Computed values

PtHgF6 (R-3, #148), +1.6% uniaxial deformation along [0001]
functional: SevenNet-0 (machine-learned potential)
energy relative to the unstrained cell: 0.306 meV/atom
uniaxial stress, positive in tension: 0.423 GPa

Sn<sub>2</sub>Ge<sub>2</sub>Si<sub>3</sub> (R3m, #160), +1.6% equibiaxial strain in (0001)
functional: r2SCAN
energy relative to the unstrained cell: 5.921 meV/atom
mean in-plane stress, positive in tension: 2.413 GPa

ordered Cd<sub>0.2</sub>Hg<sub>0.8</sub>Se<sub>0.6</sub>S<sub>0.2</sub>Te<sub>0.2</sub> (C222<sub>1</sub>, #20), +2% equibiaxial strain in (010)
functional: PET-MAD-S 1.6 (machine-learned potential)
energy relative to the unstrained cell: 2.501 meV/atom
mean in-plane stress, positive in tension: 0.655 GPa

LaTiNO<sub>2</sub> (I2<sub>1</sub>2<sub>1</sub>2<sub>1</sub>, #24), +1% equibiaxial strain in (001)
functional: r2SCAN
energy relative to the unstrained cell: 2.822 meV/atom
mean in-plane stress, positive in tension: 3.915 GPa

Cd<sub>5</sub>HgS<sub>3</sub>Te<sub>3</sub> (Cm, #8), +0.8% equibiaxial strain in (001)
functional: PBEsol
energy relative to the unstrained cell: 0.592 meV/atom
mean in-plane stress, positive in tension: 0.488 GPa

Sc4RhCo2Hg (R-3m), -2.4% biaxial strain in the (0001) plane
functional: MACE-MPA-0 (machine-learned potential)
energy relative to the unstrained cell: 9.690 meV/atom
mean in-plane stress, positive in tension: -3.877 GPa

TaRu<sub>8</sub> (I4/mmm, #139), +1% uniaxial deformation along [001]
functional: GFN1-xTB (tight binding)
energy relative to the unstrained cell: 1.533 meV/atom
uniaxial stress, positive in tension: 2.625 GPa

ordered In<sub>0.8</sub>Ga<sub>0.2</sub>N (I4/m, #87), -1.6% uniaxial deformation along [100]
functional: GFN1-xTB (tight binding)
energy relative to the unstrained cell: 2.526 meV/atom
uniaxial stress, positive in tension: -3.500 GPa